Calculated properties

formula	system	theory	remark	result
GaP (space group F-43m) doped with 7.7×10²⁰ cm⁻³ B occupying 3.12% of the Ga sublattice	periodically repeated neutral dopants, lattice constants fixed at the undoped r2SCAN values, no SOC	HSE06 on r2SCAN geometries	not checked against measurements	no. of free carriers per dopant (host conduction or valence band) 0.00; calculated undoped host band gap 2.262 eV; calculated HOMO–LUMO gap of the doped supercell over the sampled k-points 2.228 eV
InAlP₂ (P-4m2) doped with tin to 6.8×10²⁰ cm⁻³ (6.25% of the aluminum sites)	ordered alloy, neutral dopants in a periodic supercell, undoped r2SCAN lattice parameters, without SOC	HSE06 on r2SCAN geometries	not checked against measurements; one dopant per cell can't show mixed charge states	no. of free carriers per dopant (host conduction or valence band) 0.00